Simulation summary

compound & system & functional & remark & result \\
\hline
Ga vacancy near the interface of SiO$_{2}$ on the polar faces of GaN & 3.3 Å into the GaN from interface 1 (Ga-face (0001) GaN against SiO$_{2}$), site bonded to 4 N & TASK & one site in one model; the same calculation in HSE06 missed its lab check & 0/-1 CTL relative to the GaN VBM 0.31 eV \\
threefold-coordinated Ga atom with one dangling bond and three N neighbours, near the interface between Si$_{3}$N$_{4}$ and GaN(1$\bar{1}$00) & depth in GaN = 0.6 Å, relative to interface 1 & TASK & one site in one model; the same calculation in HSE06 failed its lab check on Si and SiC & +1/0 CTL relative to the GaN VBM 2.70 eV \\